DFT results

Formula  Space group  Case  Method  Remark  Result
corundum-type Ga₂O₃  -  neutral gallium-site vacancy (V_Ga), Ga-rich limit, 40-atom supercell  rSCAN  doubtful: it includes the strain energy of another functional's geometry  energy of formation 9.85 eV
BaCuTeF  P4/nmm, no. 129  -  LDA  -  formation energy -2.02 eV/atom
MnFe₂Co₂Ni₇  P2/m, no. 10  -  r2SCAN  -  average volume per atom 11.0 Å^3/atom
MoOs (11-20)  P-6m2, no. 187  9.6 Å thin film  PBE  -  E_vac − EF 3.91 eV
HfZrN2  C2/m  C substituting for N (next to 2 Hf and 4 Zr), 12.5% C  r2SCAN  -  electronic density of states near the Fermi level (within about 0.4 eV) 0.281 states/eV per atom
MnP-type FeP  Pnma  neutral C interstitial, 32-atom cell, Fe-rich  MACE-MPA-0 (machine-learned potential)  -  energy of formation 3.00 eV
BiIn₂SbTe₆  Cm, no. 8  sheet, thickness 1 layer  HSE06  doubtful: the step to a band edge, which was taken from another method's bands, may not hold here  VBM depth below vacuum 5.38 eV
CdNiTi₂O₆  R3, no. 146  -  PBE  -  max. atomic spin moment ms 1.552 μ_B